Calculated properties

orthorhombic In1 Sb1 Se1 in Pnma, carriers: electrons, per-atom: 0.1 by r2SCAN meta-GGA -> r2SCAN superconducting transition temperature at a doping of 0.1 electrons per atom 9.8 K, r2SCAN superconducting transition temperature from anisotropic theory with 0.1 added electrons per atom 10.0 K, λ (r2SCAN, electron doping of 0.1 e/atom) 2.39, logarithmic average phonon frequency ω_log at a doping of 0.1 electrons per atom in r2SCAN 4.1 meV
orthorhombic Cd2 Mg1 Se3 in Cmc21, carriers: electrons, per-atom: 0.1 by r2SCAN meta-GGA -> r2SCAN superconducting transition temperature at a doping of 0.1 electrons per atom 6.6 K, r2SCAN superconducting transition temperature from anisotropic theory with 0.1 added electrons per atom 6.8 K, λ (r2SCAN, electron doping of 0.1 e/atom) 1.32, logarithmic average phonon frequency ω_log at a doping of 0.1 electrons per atom in r2SCAN 5.5 meV
Ga4GeSb2Te in I-4, carriers: electrons, per-atom: 0.1 by r2SCAN meta-GGA -> r2SCAN superconducting transition temperature at a doping of 0.1 electrons per atom 3.8 K, r2SCAN superconducting transition temperature from anisotropic theory with 0.1 added electrons per atom 3.9 K, λ (r2SCAN, electron doping of 0.1 e/atom) 0.81, logarithmic average phonon frequency ω_log at a doping of 0.1 electrons per atom in r2SCAN 7.5 meV